diffusion of Ta along the fcc Rh Σ5 (310)[001] symmetric tilt GB / RPBE (remark: the same calculation in r2SCAN missed its lab check) / solute segregation energy from the preferred site in bulk rhodium (negative for binding) -0.20 eV